Calculated properties

crystal; symmetry; case; theory; result
Zn2SeTe; #123; -; WC; "density of states within about 0.2 eV of the Fermi level 0.428 states/eV per atom; mean Fermi velocity 5.295 10⁵ m/s"
PtNiSi; #156; uniaxial [1-100] strain of +3.6%; PBEsol; "density of states within about 0.2 eV of the Fermi level 0.429 states/eV per atom; Drude plasma energy (mean over directions) 5.322 eV; resistivity times mean free path, ρλ (mean over directions) 10.77 10⁻¹⁶ Ω m²; energy relative to the unstrained cell 8.607 meV/atom; uniaxial stress, positive in tension 5.451 GPa"